Calculated properties

hydroxylated (101) face of α-cristobalite SiO$_{2}$ with 4.9 OH nm⁻² present as single silanols, band of the O-H stretch of OH bonded to Si (one mode per cell) at the reacting site after the step Ru(chd)(CO)3 → Ru(chd)(CO)2* + CO (chd = 1,3-cyclohexadiene), A$_{cell}$ = 1.6 nm² by r2SCAN+rVV10 (remark: such values missed their lab check in r2SCAN+rVV10; the product may have lower forms) => harmonic normal-mode frequency 3816 cm-1, Morse-corrected vibrational frequency 3629 cm-1, harmonic frequency with H replaced by D 2778 cm-1